DFT results

formula & symmetry & method & result \\
\hline
PdV & Pmma & mBEEF & calculated bandgap energy 0.00 eV \\
L12 Ni₃Ti & Pm3̄m & SevenNet-0 (machine-learned potential) & lowest q = 0 optical phonon frequency ν_opt (minus sign if imaginary) 165.9 cm⁻¹ \\